Ir2 Pd1 W1 (P-6m2), substitutional gold on the palladium site (AuPd), under +0.75% of biaxial strain in the (0001) plane, 25% Au by DFT-PBEsol -> D(E) averaged from about 0.4 eV below to about 0.4 eV above E_F 0.627 states/eV per atom
In1 Pd1 U1 (P31m), neutral uranium vacancy (VU), 27-atom cell by rVV10 -> D(E) averaged from about 0.4 eV below to about 0.4 eV above E_F 1.681 states/eV per atom, near-E_F spin polarization 59.93 %, total magnetic moment per cell 18.6 μ_B, highest spin moment of any atom 2.113 μ_B
C1 Co1 Mg1 Ni2 (P4/mmm), neutral antisite magnesium on the cobalt sublattice (MgCo), 30-atom cell by HSE12s -> D(E) averaged from about 0.4 eV below to about 0.4 eV above E_F 0.262 states/eV per atom
Sr4Zn3Ga (Pmm2) by hybrid DFT (HSE06) -> D(E) averaged from about 0.4 eV below to about 0.4 eV above E_F 0.664 states/eV per atom
Mo3Co2PtAl2 (Pm), neutral Al vacancy (12-fold site), 32-atom cell by DFT-PBEsol -> D(E) averaged from about 0.4 eV below to about 0.4 eV above E_F 0.962 states/eV per atom, near-E_F spin polarization -8.32 %, total magnetic moment per cell 2.056 μ_B, highest spin moment of any atom 0.721 μ_B
Al8 Co1 Ti3 (P2/m), neutral aluminum vacancy (VAl) (site 4 of 5), 24-atom cell by DFT (r2SCAN) -> D(E) averaged from about 0.4 eV below to about 0.4 eV above E_F 0.559 states/eV per atom
Sc2PtPd (P4/mmm), Mn substituting for Sc, 1 in 16 by DFT (r2SCAN) -> D(E) averaged from about 0.4 eV below to about 0.4 eV above E_F 0.580 states/eV per atom, near-E_F spin polarization -1.15 %, total magnetic moment per cell 4.776 μ_B, highest spin moment of any atom 4.406 μ_B
Mg5 Pd6 Sn1 (P2/m) by HISS -> D(E) averaged from about 0.4 eV below to about 0.4 eV above E_F 0.298 states/eV per atom
Cu2 Lu1 O4 (I4_1/a), neutral antisite copper on the lutetium sublattice (CuLu), 28-atom cell by AM05 -> D(E) averaged from about 0.4 eV below to about 0.4 eV above E_F 0.423 states/eV per atom, near-E_F spin polarization 4.65 %, total magnetic moment per cell 0.813 μ_B, highest spin moment of any atom 0.163 μ_B
Ca4MgSn3 (C2/c), neutral Mg vacancy, 32-atom cell by HSE03 -> D(E) averaged from about 0.4 eV below to about 0.4 eV above E_F 0.632 states/eV per atom
Ir1 Ta4 W3 (Pmmm), substitutional niobium on the tantalum site (NbTa) (next to 2 Ir and 6 W), 1 in 16 by DFT (r2SCAN) -> D(E) averaged from about 0.4 eV below to about 0.4 eV above E_F 0.491 states/eV per atom
Hf1 O4 V1 (P2/c) by LDA+SOC -> D(E) averaged from about 0.4 eV below to about 0.4 eV above E_F 0.368 states/eV per atom, highest spin moment of any atom 0.927 μ_B, maximum magnitude of the site-projected orbital moment 0.021 μ_B
Au4 Bi1 In1 (Cmcm), substitutional lead on the indium site (PbIn), 25% Pb by DFT (r2SCAN) (remark: doubtful) -> D(E) averaged from about 0.4 eV below to about 0.4 eV above E_F 0.318 states/eV per atom
Au1 Rh1 V3 (I4mm), substitutional cobalt on the rhodium site (Co_Rh), 1 in 5 by DFT (r2SCAN) -> D(E) averaged from about 0.4 eV below to about 0.4 eV above E_F 0.856 states/eV per atom
Nb1 Ni1 Ta1 (Fmmm), substitutional platinum on the nickel site (PtNi), 1 in 12 by hybrid DFT (HSE06) -> D(E) averaged from about 0.4 eV below to about 0.4 eV above E_F 0.715 states/eV per atom
BaLaBi (I4/mmm), neutral La vacancy, 30-atom cell by hybrid DFT (HSE06) -> D(E) averaged from about 0.4 eV below to about 0.4 eV above E_F 0.811 states/eV per atom
Au2 Mn1 Pd9 (P4/mmm) by r2SCAN+rVV10 -> D(E) averaged from about 0.4 eV below to about 0.4 eV above E_F 0.930 states/eV per atom, near-E_F spin polarization -14.64 %, highest spin moment of any atom 4.263 μ_B
Ba1 Cu2 Ge2 Y1 (P-3m1), neutral antisite copper on the germanium sublattice (CuGe), 24-atom cell by DFT (r2SCAN) -> D(E) averaged from about 0.4 eV below to about 0.4 eV above E_F 0.426 states/eV per atom
In1 N1 Ti2 (P6_3/mmc) by DFT-PBEsol -> D(E) averaged from about 0.4 eV below to about 0.4 eV above E_F 0.527 states/eV per atom
Ni4 Pd1 Pt3 (P4mm), substitutional copper on the nickel site (CuNi) (site 2 of 4), 6.25% Cu by DFT (r2SCAN) -> D(E) averaged from about 0.4 eV below to about 0.4 eV above E_F 1.025 states/eV per atom, near-E_F spin polarization -55.05 %, total magnetic moment per cell 18.23 μ_B, highest spin moment of any atom 1.027 μ_B
Ca2 Pt3 Si4 Ti1 (P-4m2), neutral silicon vacancy (VSi) (site 1 of 3), 40-atom cell by DFT (LDA) -> D(E) averaged from about 0.4 eV below to about 0.4 eV above E_F 0.504 states/eV per atom
Co3 Ir1 Si2 (Pmc2_1), neutral antisite iridium on the cobalt sublattice (IrCo) (next to 4 Si), 24-atom cell by DFT (r2SCAN) -> D(E) averaged from about 0.4 eV below to about 0.4 eV above E_F 0.570 states/eV per atom, near-E_F spin polarization -34.52 %, total magnetic moment per cell 10.06 μ_B, highest spin moment of any atom 1.472 μ_B
As1 Ga5 N4 (R3m), substitutional carbon on the nitrogen site (CN) (site 2 of 4), 1 in 16 by DFT (LDA) -> D(E) averaged from about 0.4 eV below to about 0.4 eV above E_F 0.070 states/eV per atom
N1 Ti3 Zn3 (Fd-3m), substitutional manganese on the titanium site (MnTi), 1 in 12 by HSE12s -> D(E) averaged from about 0.4 eV below to about 0.4 eV above E_F 0.355 states/eV per atom, near-E_F spin polarization 3.73 %, total magnetic moment per cell 2.999 μ_B, highest spin moment of any atom 4.203 μ_B